Calculated properties

trigonal As2CuMgY (space group P3m1, no. 156) by WC (remark: doubtful: it includes the strain energy of another functional's geometry) → ΔEf -0.84 eV atom⁻¹
V2InC (space group P63/mmc) by GGA-PBEsol → density of states N(E) averaged over approximately EF ± 0.4 eV 0.665 states/eV per atom
D03-ordered AlFe3 by r²SCAN → magnetic moment 1.73 Bohr magnetons per atom; vs expt.: saturation moment per atom 1.3 μB
MgCoPtIn (space group P4/mmm), 1 + 1 superlattice by WC → calculated energy gap 0.00 eV
trigonal As4HgMg4Zn (space group P3m1, no. 156), (1,1) superlattice by EV93 (remark: doubtful: the gap is so narrow that the bands may be inverted) → hole effective mass mh* harmonically averaged over directions 0.285 m_e
Pt2Mo-type MoNi2 (space group Immm, no. 71) by HSE → bulk elastic modulus 260 GPa
trigonal AsPRu3 (space group P3m1, no. 156), (3,3) superlattice by r²SCAN → crystal density 9.356 g/cm^3, average nearest-neighbor distance 2.368 Å, lattice parameter a 3.874 Å, cell parameter along the c axis 16.76 Å, average bond length from P to its 7 closest atoms 2.420 Å, average bond length from As to its 7 closest atoms 2.468 Å
InGaSSe2, sheet by HSE06+D3(BJ) → calculated minimum direct band gap 1.357 eV